First-principles data

1. MnPt3O8 [P2/m]: DFT (r2SCAN) mean free path above which phonons carry half of the heat at 300 K (Boltzmann transport, r²SCAN) 109.1 nm, proportion of heat-carrying phonon scattering due to four-phonon interactions in an r2SCAN BTE calculation at 300 K 2.9 %